Formula  Symmetry  Method  Volume [Å³ per atom]
Ba<sub>2</sub>Rh<sub>9</sub>In<sub>7</sub>  P6/mmm, hexagonal  r2SCAN meta-GGA  20.6